Relaxed structures from a DFT study of the aqueous cleavage of the Si-N bond of Si(NH2)(OH)2-NHSiH3 (a cluster model of silicon nitride) by HF with HCl; 3 further explicit waters, its parts already together

They can include metastable forms and fragments. Learned potentials proposed many of the starting structures.

The reactants' complex (1 Cl, 1 F, 16 H, 2 N, 5 O and 2 Si atoms, singlet), relaxed in B3LYP-D4 in a continuum of water:
27
pbc="F F F"
N -1.205 -0.594 -0.276
Si -0.569 0.461 1.097
O 0.782 1.138 0.517
O -0.411 -0.551 2.346
N -1.693 1.689 1.374
Si -1.61 3.383 0.971
F 0.255 -3.081 -0.672
Cl 3.376 -0.48 0.435
O 0.034 0.319 -2.707
O 1.319 -2.493 1.824
O 1.713 -1.666 -1.877
H -2.224 -0.719 -0.234
H -0.977 -0.18 -1.203
H 1.642 0.641 0.485
H 0.214 -1.331 2.236
H -2.543 1.411 1.87
H -0.662 4.123 1.842
H -1.172 3.556 -0.435
H -2.97 3.942 1.152
H 0.937 -2.449 -1.252
H -0.792 -1.545 -0.291
H -0.332 0.223 -3.601
H 0.404 1.216 -2.677
H 2.073 -1.954 1.494
H 0.938 -2.877 1.006
H 1.162 -0.919 -2.23
H 2.312 -1.262 -1.194

The products' complex (1 Cl, 1 F, 16 H, 2 N, 5 O and 2 Si atoms, singlet), relaxed in B3LYP-D4 in a continuum of water:
27
pbc="F F F"
N -0.6 0.814 0.433
Si -1.757 -0.627 -0.115
O -0.708 -1.681 0.671
O -1.443 -0.192 -1.702
N 2.09 -1.694 0.627
Si 2.659 -1.297 2.315
F -2.782 -1.912 -0.597
Cl 2.568 1.03 -0.842
O -2.965 0.132 0.749
O 0.122 1.856 -2.716
O -1.21 3.447 -0.869
H 0.359 0.758 0.054
H -0.51 0.85 1.453
H -0.744 2.989 -1.61
H -1.891 -0.74 -2.364
H 2.332 -0.904 -0.026
H 4.112 -1.072 2.221
H 2.315 -2.464 3.148
H 1.912 -0.085 2.696
H 1.042 -1.778 0.591
H -0.961 1.733 0.132
H -3.817 -0.328 0.734
H 2.491 -2.56 0.242
H -0.999 -2.606 0.653
H 0.958 1.668 -2.234
H -0.454 1.1 -2.46
H -2.119 3.565 -1.183

An intermediate (1 Cl, 1 F, 16 H, 2 N, 5 O and 2 Si atoms, singlet), relaxed in B3LYP-D4 in a continuum of water:
27
pbc="F F F"
N -0.648 0.368 3.263
Si -0.165 0.206 1.395
O -0.431 1.814 1.227
O -1.339 -0.921 1.224
N 0.535 -0.027 -0.414
Si 2.148 0.688 -0.802
F 1.319 -0.279 1.92
Cl -1.653 0.635 -2.819
O 0.7 -2.885 -1.111
O -1.977 -2.045 -1.15
O -0.627 3.063 -1.149
H -0.568 -0.522 3.766
H -0.059 1.044 3.761
H 1.227 -3.111 -1.893
H -1.568 -1.32 0.342
H -0.167 0.286 -1.114
H 2.317 1.93 -0.025
H 2.172 0.97 -2.253
H 3.165 -0.319 -0.444
H -0.965 2.383 -1.781
H -1.616 0.683 3.376
H -1.11 -2.483 -1.287
H 0.613 -1.048 -0.592
H -0.436 2.26 0.341
H -1.956 -1.267 -1.753
H 0.938 -3.549 -0.445
H 0.152 3.448 -1.579

An intermediate (1 Cl, 1 F, 16 H, 2 N, 5 O and 2 Si atoms, singlet), relaxed in B3LYP-D4 in a continuum of water:
27
pbc="F F F"
N -1.663 -0.292 1.231
Si -0.113 -0.994 0.226
O 0.666 0.435 0.652
O -1.113 -0.883 -1.13
N -0.068 -2.39 1.234
Si 1.038 -3.717 1.111
F 1.203 -1.566 -0.696
Cl 3.518 1.324 -0.152
O -0.349 2.683 -0.105
O 1.749 3.602 -1.229
O -2.011 1.642 -1.759
H -1.998 0.6 0.853
H -1.443 -0.125 2.218
H -1.792 0.692 -1.589
H -0.706 -1.222 -1.941
H -0.745 -2.475 1.991
H 0.685 -4.669 2.197
H 2.456 -3.315 1.294
H 0.939 -4.441 -0.183
H 2.392 2.895 -0.949
H -2.463 -0.933 1.207
H 0.037 1.816 0.278
H 0.441 3.112 -0.614
H 1.607 0.554 0.36
H 1.726 3.558 -2.199
H -1.05 2.369 -0.787
H -2.945 1.743 -1.519
